First-principles data

a-SiO2 surface at a coverage of 4.1 F nm⁻², etch step (*O)SiF3 + *Si-F → *O-*Si + SiF4(g), where the two that stay were already bonded before the step (SiF4 leaving, with a neighbour's F; once the site has reacted with 1 HF), initial d(Si-F) = 1.56, 1.57, 1.57 Å and d(Si-O) = 1.61 Å at the reacting Si, 1.61 Å bond broken, cell area 1.45 nm² | HSE06-D3(BJ)//r2SCAN+rVV10 with a ωB97M-V cluster correction (remark: r2SCAN+rVV10 missed its lab check on barriers; one patch of a glass that a learned potential made; one site of one small amorphous model; the products lie above the transition state; the saddle covers only part of the step; the saddle may be that of another motion; the surface is metastable, as it has a lower form) | activation barrier: 2.87 eV | overall barrier (largest rise from any state to a later one, desorption included): 3.34 eV